{"compound": "trigonal ordered Sc0.5Al0.5N", "space_group": "P3m1", "system": "at 6 GPa", "method": "GGA-PBE", "lowest optical phonon at the zone centre (negative if imaginary) [cm⁻¹]": 204.8, "mean electronic relative permittivity": 5.857}
{"compound": "RuCoCdAl", "space_group": "P4mm", "method": "MACE-MPA-0 (machine-learned potential)", "lowest optical phonon at the zone centre (negative if imaginary) [cm⁻¹]": 114.7}
{"compound": "rhombohedral Br1 K1 La1 N1", "space_group": "R3m", "method": "AM05", "lowest optical phonon at the zone centre (negative if imaginary) [cm⁻¹]": 71.37}
{"compound": "hexagonal tungsten monocarbide", "method": "GGA-PBE", "lowest optical phonon at the zone centre (negative if imaginary) [cm⁻¹]": 578.1}
{"compound": "tetragonal Co3 Fe2 Pt3", "space_group": "P4mm", "method": "MACE-MPA-0 (machine-learned potential)", "lowest optical phonon at the zone centre (negative if imaginary) [cm⁻¹]": 88.31}
{"compound": "θ-tantalum(III) nitride", "system": "+2.4% uniaxial strain parallel to [1-100]", "method": "MACE-MPA-0 (machine-learned potential)", "lowest optical phonon at the zone centre (negative if imaginary) [cm⁻¹]": 410.9}
{"compound": "δ′-niobium(III) nitride", "space_group": "P6_3/mmc", "method": "PET-OMAD-S (machine-learned potential)", "lowest optical phonon at the zone centre (negative if imaginary) [cm⁻¹]": 185.5}
{"compound": "zinc-blende boron monophosphide", "system": "-3% uniaxial strain parallel to [110]", "method": "GGA-PBE", "lowest optical phonon at the zone centre (negative if imaginary) [cm⁻¹]": 802.7}
{"compound": "rhombohedral barium titanium oxide", "system": "[0001] axis strained by -1.5%, remaining dimensions unchanged", "method": "GGA-PBE", "lowest optical phonon at the zone centre (negative if imaginary) [cm⁻¹]": 159.1, "mean electronic relative permittivity": 5.670, "long-wavelength refractive index (mean over directions)": 2.381, "birefringence (extraordinary less ordinary index)": -0.138, "measured": "unstrained BaTiO3 (P4mm): electronic permittivity 5.8 (from n squared), refractive index 2.365 (at 546 nm), size of the birefringence 0.064 (single crystal, at 600 nm)"}
{"compound": "tetragonal Fe1 Li1 P1", "space_group": "P4/nmm", "system": "+1.5% uniaxial strain parallel to [001]", "method": "GGA-PBEsol", "lowest optical phonon at the zone centre (negative if imaginary) [cm⁻¹]": 247.4}
{"compound": "PbTiTe3", "space_group": "Amm2", "method": "DFT-LDA", "lowest optical phonon at the zone centre (negative if imaginary) [cm⁻¹]": 34.13}
{"compound": "rhombohedral Hg1 Pb1 Se1 Te1", "space_group": "R3m", "method": "DFT-LDA", "lowest optical phonon at the zone centre (negative if imaginary) [cm⁻¹]": 65.75}